Simulation summary

r²SCAN on HSE06 geometries predicts that a Ga dopant on a Mg site adjacent to a Mg vacancy in rock salt MgO (charge 0, spin 1/2, about Cs symmetry, nucleus: Mg with 6 O at 2.01 to 2.23 Å, 2.23 Å from the atom with the most spin) (remark: HSE06, which gave the structure, may spread the hole too far) has a quadrupole coupling eQVzz/h of ²⁵Mg of 4.09 MHz and a net spin on the atom (in its Voronoi cell) of 0.005 electrons.